First-principles data

amorphous In-Zn oxide (In:Zn = 5:1), O atom (bonded to 3 In and 1 Zn; to 2 In and 2 Zn without the defect; 2.75 Å from the defect) at an O vacancy holding two H (charge 0; as two H on metals; the missing O was bonded to 4 In and 1 Zn; nearest metals Zn at 1.7 Å, In at 2.4 Å, In at 2.6 Å, In at 2.7 Å and In at 2.7 Å)
functional: HSE06 on r2SCAN geometries
remark: such values missed their lab check; a learned potential made the glass
¹⁷O quadrupolar coupling constant C_Q: -2.35 MHz

amorphous InGaZnO4, O atom (bonded to 1 In, 1 Ga and 2 Zn; 2.97 Å from the defect) at interstitial H (charge -1; as H on metal; nearest metals Ga at 1.7 Å, Zn at 1.7 Å, Ga at 3.0 Å, In at 3.3 Å and Ga at 3.4 Å)
functional: HSE06 on r2SCAN geometries
remark: such values missed their lab check; a learned potential made the glass; the structure isn't a minimum in HSE06; usually not the lowest form at this charge
¹⁷O quadrupolar coupling constant C_Q: -2.89 MHz

amorphous In-Zn oxide (In:Zn = 1:3), O atom (neighbours Zn at 1.93 Å (which has 4 O), Zn at 2.08 Å (4 O), In at 2.13 Å (4 O), In at 2.48 Å (6 O); 1.81 Å from the defect) at an O vacancy (charge +2; the missing O was bonded to 4 In; nearest metals In at 2.2 Å, In at 2.5 Å, In at 2.6 Å, In at 2.6 Å and Zn at 2.9 Å)
functional: r2SCAN
remark: such values missed their lab check; a learned potential made the glass
¹⁷O quadrupolar coupling constant C_Q: -2.15 MHz
EFG asymmetry parameter η: 0.38

a-In–Ga–Zn–O with cation ratio In:Ga:Zn = 1:3:6, O atom (bonded to 1 Ga and 2 Zn at 1.81 to 1.96 Å), non-defective cell, melt-quench realization 4
functional: LAK on r2SCAN geometries
remark: such values missed their lab check; a learned potential made the glass
¹⁷O quadrupolar coupling constant C_Q: 4.32 MHz

amorphous In-Zn oxide (In:Zn = 1:5), O atom (bonded to 1 In and 3 Zn at 1.92 to 2.13 Å) (the lower in coupling of 2 such), defect-free, quenched sample 2
functional: LAK on r2SCAN geometries
remark: such values missed their lab check; a learned potential made the glass; the sign means little, as η is near 1
¹⁷O quadrupolar coupling constant C_Q: -1.27 MHz

amorphous Ga2O3, O atom (bonded to 3 Ga; 1.76 Å from the defect) at interstitial H (charge -1; as a hydroxyl; nearest metals Ga at 2.4 Å, Ga at 2.4 Å, Ga at 2.5 Å, Ga at 2.8 Å and Ga at 3.2 Å)
functional: HSE06 on r2SCAN geometries
remark: such values missed their lab check; a learned potential made the glass; metals trap two of the electrons, and in HSE06 such forms are almost never as stable as charge +1; includes a lasting rearrangement of the glass
¹⁷O quadrupolar coupling constant C_Q: -4.70 MHz

amorphous In-Ga-Zn oxide (In:Ga:Zn = 1:2:1), O atom (bonded to 1 In and 2 Ga; 3.85 Å from the defect) at interstitial H (charge +1; as a hydroxyl; nearest metals Ga at 2.5 Å, In at 2.7 Å, Zn at 2.7 Å, In at 2.9 Å and Ga at 2.9 Å)
functional: LAK on r2SCAN geometries
remark: such values missed their lab check; a learned potential made the glass
¹⁷O quadrupolar coupling constant C_Q: 4.96 MHz

a-In–Ga–Zn–O with cation ratio In:Ga:Zn = 4:2:3, O atom (bonded to 1 In, 1 Ga and 1 Zn; 2.97 Å from the defect) at an O vacancy holding one H (charge +1; as H on metal; the missing O was bonded to 1 In, 1 Ga and 1 Zn; nearest metals Ga at 1.9 Å, Zn at 2.3 Å, In at 2.6 Å, Zn at 3.0 Å and In at 3.5 Å)
functional: r2SCAN
remark: such values missed their lab check; a learned potential made the glass
¹⁷O quadrupolar coupling constant C_Q: -3.29 MHz
EFG asymmetry parameter η: 0.75

amorphous In-Ga-Zn oxide (In:Ga:Zn = 2:1:1), O atom (of a hydroxyl; neighbours Ga at 2.06 Å (which has 5 O), In at 2.12 Å (5 O), Zn at 2.21 Å (4 O); H at 0.980 Å; 0.98 Å from the defect) at interstitial H (charge -1; as a hydroxyl; nearest metals In at 2.5 Å, Zn at 2.6 Å, Ga at 2.6 Å, In at 2.6 Å and In at 3.0 Å)
functional: r2SCAN
remark: such values missed their lab check; a learned potential made the glass; it may ionize in a larger cell; metals trap two of the electrons, and in HSE06 such forms are almost never as stable as charge +1; includes a lasting rearrangement of the glass
¹⁷O quadrupolar coupling constant C_Q: -5.00 MHz
EFG asymmetry parameter η: 0.30

a-In–Ga–Zn–O with cation ratio In:Ga:Zn = 2:2:1, O atom (bonded to 2 In and 1 Ga at 1.85 to 2.15 Å), non-defective cell, melt-quench realization 6
functional: r2SCAN with semicore states
remark: such values missed their lab check; a learned potential made the glass
¹⁷O quadrupolar coupling constant C_Q: 2.84 MHz

In-Zn-O in the amorphous phase (In:Zn at. ratio 1:1), O atom (bonded to 3 In and 1 Zn; 3.52 Å from the defect) at an O vacancy holding two H (charge +2; as one H on metal and a hydroxyl; the missing O was bonded to 4 In; nearest metals In at 2.0 Å, In at 2.1 Å, In at 2.4 Å, In at 2.6 Å and In at 3.5 Å)
functional: LAK on r2SCAN geometries
remark: such values missed their lab check; a learned potential made the glass
¹⁷O quadrupolar coupling constant C_Q: 2.47 MHz

amorphous In-Ga-Zn oxide (In:Ga:Zn = 1:3:2), O atom (bonded to 1 In and 2 Zn; 3.45 Å from the defect) at an O vacancy (charge 0; the missing O was bonded to 1 In and 2 Ga; nearest metals Ga at 1.5 Å, Ga at 1.6 Å, In at 2.7 Å, Zn at 3.3 Å and In at 3.5 Å)
functional: r2SCAN
remark: such values missed their lab check; a learned potential made the glass
¹⁷O quadrupolar coupling constant C_Q: 6.10 MHz
EFG asymmetry parameter η: 0.53

amorphous In-Ga-Zn oxide (In:Ga:Zn = 2:1:2), O atom (bonded to 3 In and 1 Zn; 3.97 Å from the defect) at interstitial H (charge +1; as a hydroxyl; nearest metals Zn at 2.4 Å, Zn at 2.5 Å, In at 2.8 Å, Ga at 3.0 Å and In at 3.1 Å)
functional: HSE06 on r2SCAN geometries
remark: such values missed their lab check; a learned potential made the glass
¹⁷O quadrupolar coupling constant C_Q: -1.60 MHz

a-In–Ga–Zn–O with cation ratio In:Ga:Zn = 3:1:2, O atom (bonded to 2 In and 1 Zn; to 2 In and 2 Zn without the defect; 2.21 Å from the defect) at interstitial H (charge +1; as a hydroxyl; nearest metals Zn at 2.3 Å, Zn at 2.5 Å, Zn at 2.5 Å, In at 2.6 Å and In at 2.7 Å)
functional: HSE06 on r2SCAN geometries
remark: such values missed their lab check; a learned potential made the glass
¹⁷O quadrupolar coupling constant C_Q: 4.36 MHz

In-Zn-O in the amorphous phase (In:Zn at. ratio 1:2), O atom (bonded to 2 In and 2 Zn; 2.70 Å from the defect) at an O vacancy holding two H (charge 0; as two H on metals; the missing O was bonded to 2 In and 2 Zn; nearest metals Zn at 1.9 Å, In at 2.1 Å, In at 2.2 Å, Zn at 3.0 Å and Zn at 3.3 Å)
functional: LAK on r2SCAN geometries
remark: such values missed their lab check; a learned potential made the glass
¹⁷O quadrupolar coupling constant C_Q: 2.33 MHz

In-Ga-O in the amorphous phase (In:Ga at. ratio 1:1), O atom (bonded to 1 In and 2 Ga; 3.20 Å from the defect) at an O vacancy holding two H (charge 0; as two H on metals; the missing O was bonded to 1 In and 2 Ga; nearest metals Ga at 1.9 Å, Ga at 2.0 Å, In at 2.2 Å, In at 3.5 Å and Ga at 3.7 Å)
functional: HSE06 on r2SCAN geometries
remark: such values missed their lab check; a learned potential made the glass
¹⁷O quadrupolar coupling constant C_Q: 4.99 MHz

amorphous In-Ga oxide (In:Ga = 1:5), O atom (bonded to 3 Ga; 1.78 Å from the defect) at interstitial H (charge +1; as a hydroxyl; nearest metals Ga at 2.3 Å, Ga at 2.4 Å, Ga at 2.5 Å, Ga at 2.8 Å and Ga at 3.4 Å)
functional: LAK on r2SCAN geometries
remark: such values missed their lab check; a learned potential made the glass; includes a lasting rearrangement of the glass
¹⁷O quadrupolar coupling constant C_Q: 4.03 MHz

a-In–Ga–Zn–O with cation ratio In:Ga:Zn = 5:1:6, O atom (bonded to 2 In and 1 Ga; 3.42 Å from the defect) at interstitial H (charge +1; as a hydroxyl; nearest metals Zn at 2.4 Å, Zn at 2.6 Å, In at 2.7 Å, In at 2.9 Å and Zn at 3.0 Å)
functional: HSE06 on r2SCAN geometries
remark: such values missed their lab check; a learned potential made the glass
¹⁷O quadrupolar coupling constant C_Q: 5.33 MHz

a-In–Ga–Zn–O with cation ratio In:Ga:Zn = 1:1:2, O atom (of a hydroxyl; neighbours Zn at 2.06 Å (which has 5 O), Zn at 2.12 Å (5 O), In at 2.20 Å (5 O); H at 0.995 Å; 1.0 Å from the defect) at interstitial H (charge -1; as a hydroxyl; nearest metals In at 2.5 Å, In at 2.6 Å, Zn at 2.6 Å, Zn at 2.8 Å and In at 2.9 Å)
functional: LAK on r2SCAN geometries
remark: such values missed their lab check; a learned potential made the glass; metals trap two of the electrons, and in HSE06 such forms are almost never as stable as charge +1
¹⁷O quadrupolar coupling constant C_Q: -4.78 MHz
EFG asymmetry parameter η: 0.64

a-In–Ga–Zn–O with cation ratio In:Ga:Zn = 2:3:1, O atom (bonded to 1 In and 2 Ga; 2.45 Å from the defect) at interstitial H (charge -1; as H on metal; nearest metals Ga at 1.6 Å, In at 2.2 Å, Ga at 3.0 Å, Zn at 3.0 Å and Ga at 3.3 Å)
functional: LAK on r2SCAN geometries
remark: such values missed their lab check; a learned potential made the glass; usually not the lowest form at this charge; includes a lasting rearrangement of the glass
¹⁷O quadrupolar coupling constant C_Q: 4.53 MHz

a-In–Ga–Zn–O with cation ratio In:Ga:Zn = 10:1:1, O atom (bonded to 3 In and 1 Zn; 3.06 Å from the defect) at an O vacancy holding two H (charge 0; as two H on metals; the missing O was bonded to 4 In; nearest metals In at 2.1 Å, In at 2.2 Å, In at 2.3 Å, In at 2.3 Å and In at 3.4 Å)
functional: HSE06 on r2SCAN geometries
remark: such values missed their lab check; a learned potential made the glass
¹⁷O quadrupolar coupling constant C_Q: 2.71 MHz

In-Ga-O in the amorphous phase (In:Ga at. ratio 3:1), O atom (bonded to 4 In; 3.04 Å from the defect) at an O vacancy holding one H (charge -1; as H on metal; the missing O was bonded to 4 In; nearest metals Ga at 1.6 Å, In at 2.2 Å, In at 2.3 Å, In at 2.6 Å and In at 3.7 Å)
functional: LAK on r2SCAN geometries
remark: such values missed their lab check; a learned potential made the glass; it may ionize in a larger cell; metals trap two of the electrons, and in HSE06 such forms are almost never as stable as charge +1
¹⁷O quadrupolar coupling constant C_Q: 1.58 MHz

In-Ga-O in the amorphous phase (In:Ga at. ratio 1:2), O atom (bonded to 2 In and 1 Ga; 3.73 Å from the defect) at interstitial H (charge +1; as a hydroxyl; nearest metals Ga at 2.5 Å, In at 2.6 Å, In at 2.6 Å, In at 2.9 Å and In at 2.9 Å)
functional: HSE06 on r2SCAN geometries
remark: such values missed their lab check; a learned potential made the glass; includes a lasting rearrangement of the glass
¹⁷O quadrupolar coupling constant C_Q: 4.97 MHz

amorphous In-Zn oxide (In:Zn = 2:1), O atom (bonded to 4 In at 2.12 to 2.24 Å), defect-free, quenched sample 2
functional: r2SCAN with semicore states
remark: such values missed their lab check; a learned potential made the glass
¹⁷O quadrupolar coupling constant C_Q: -1.83 MHz